[the RPA on formation and cohesion (on r²SCAN's orbitals)] Cu₇GaAl₄ in P-1: formation energy by the RPA = -0.16 eV per atom, cohesive energy by the RPA = 3.36 eV per atom
[the RPA on formation and cohesion (on r²SCAN's orbitals)] Cu₈Ge₃ in C2/m: formation energy by the RPA = 0.03 eV per atom, cohesive energy by the RPA = 3.39 eV per atom